bare ruthenium(0001), reaction PC4H11O3* + PC4H10O3* → P2C8H19O5* + H2O* at a full inhibitor layer of butylphosphonic acid (bound by BuPO3H2 → PC4H10O3* + ½ H2; 5.7 per nm²), supercell area of 1.57 nm² | transition-state theory on r2SCAN+rVV10 (remark: this method missed its lab check on layers' densities and losses; a lower path may exist; faster ways of decomposing weren't searched; other bonds change too; the product can fall back, so it assumes a further step that takes 1 s; the products may lie far above their lowest places) | log10(r$_{net}$ / s⁻¹) per site at 150 °C, competing reactions neglected: -11.9 | log10(r$_{net}$ / s⁻¹) per site at 250 °C, competing reactions neglected: -9.6 | log10(r$_{net}$ / s⁻¹) per site at 350 °C, competing reactions neglected: -8.0 | log10(r$_{net}$ / s⁻¹) per site at 450 °C, competing reactions neglected: -6.8
a-SiO$_2$ with an OH site density of 4.1 sites/nm², reaction O-H* + Mo(NtBu)2(NMe2)2 → O-Mo(NtBu)2(NMe2)* + HNMe2 (Mo(NtBu)2(NMe2)2 = bis(tert-butylimido)bis(dimethylamido)molybdenum) at a full inhibitor layer of bis(dimethylamino)dimethylsilane (bound by SiMe2(NMe2)2 + H* → SiC4H12N* + C2H7N; 2.1 per nm²), 1.45 nm² supercell, gas pressure 10 Pa | transition-state theory on r2SCAN+rVV10 (remark: not checked against measurements; from a constrained structure, not a true saddle; one patch of a glass that a learned potential made; the slab has a lower form; with estimated vibrations) | log10(r$_{net}$ / s⁻¹) per site at 150 °C, competing reactions neglected: -9.1 | log10(r$_{net}$ / s⁻¹) per site at 250 °C, competing reactions neglected: -8.9 | log10(r$_{net}$ / s⁻¹) per site at 350 °C, competing reactions neglected: -8.8
bare tungsten(110), reaction [C5H14NSi]* + AlEt3 → Et* + [C5H14NSi]AlEt2* (AlEt3 = triethylaluminium) at a full inhibitor layer of (dimethylamino)trimethylsilane (bound by SiMe3(NMe2) → SiC5H14N* + ½ H2; 2.0 per nm²), 1.48 nm² supercell, gas pressure 10 Pa | transition-state theory on r2SCAN+rVV10 (remark: not checked against measurements; the product can fall back, so it assumes a further step that takes 1 s; with estimated vibrations) | log10(r$_{net}$ / s⁻¹) per site at 150 °C, competing reactions neglected: -18.3 | log10(r$_{net}$ / s⁻¹) per site at 250 °C, competing reactions neglected: -16.6 | log10(r$_{net}$ / s⁻¹) per site at 350 °C, competing reactions neglected: -16.4
a-Si$_3$N$_4$ surface bearing 4.3 NH$_2$ groups and 4.3 NH groups per nm², reaction C2F3O2* + H2O → CF3COOH + OH* at a full inhibitor layer of CF3COOH (bound by CF3COOH + NH2* → C2O2F3* + NH3; 3.4 per nm²), 1.16 nm² supercell, gas pressure 10 Pa | transition-state theory on rev-vdW-DF2//r2SCAN+rVV10 (remark: r2SCAN+rVV10 missed its lab check on layers' densities and losses; a higher saddle may lie on the way; its edge-sharing tetrahedra may be unusually reactive; one patch of a glass that a learned potential made; the loss may only thin the layer; the slab has a lower form) | log10(r$_{net}$ / s⁻¹) per site at 150 °C, competing reactions neglected: -1.9 | log10(r$_{net}$ / s⁻¹) per site at 250 °C, competing reactions neglected: -1.6 | log10(r$_{net}$ / s⁻¹) per site at 350 °C, competing reactions neglected: -1.3 | log10(r$_{net}$ / s⁻¹) per site at 450 °C, competing reactions neglected: -1.1
a-Al$_2$O$_3$ with an OH site density of 7.2 sites/nm², reaction C6H4N3* + H* → benzotriazole at a full inhibitor layer of benzotriazole (bound by benzotriazole + OH* → C6H4N3* + H2O; 3.6 per nm²), supercell area of 1.11 nm² | transition-state theory on optB88-vdW//r2SCAN+rVV10 (remark: r2SCAN+rVV10 missed its lab check on layers' densities and losses; one patch of a glass that a learned potential made; other bonds change too; the loss may only thin the layer; the slab has a lower form) | log10(r$_{net}$ / s⁻¹) per site at 150 °C, competing reactions neglected: -1.9 | log10(r$_{net}$ / s⁻¹) per site at 250 °C, competing reactions neglected: 1.8 | log10(r$_{net}$ / s⁻¹) per site at 350 °C, competing reactions neglected: 4.4 | log10(r$_{net}$ / s⁻¹) per site at 450 °C, competing reactions neglected: 6.2
amorphous HfO2 with 6.7 OH per nm², reaction triazole → C2H2N3* + H* (by N-H scission; triazole = 1,2,4-triazole), 1.19 nm² cell, gas at 10 Pa | transition-state theory on ωB97M-V//r2SCAN+rVV10 (remark: r2SCAN+rVV10 missed its lab check on sticking probabilities; one patch of a glass that a learned potential made; the product can fall back, so it assumes a further step that takes 1 s; with estimated vibrations) | log10(r$_{net}$ / s⁻¹) per site at 150 °C, competing reactions neglected: -3.8 | log10(r$_{net}$ / s⁻¹) per site at 250 °C, competing reactions neglected: -3.2 | log10(r$_{net}$ / s⁻¹) per site at 350 °C, competing reactions neglected: -3.7 | log10(r$_{net}$ / s⁻¹) per site at 450 °C, competing reactions neglected: -5.0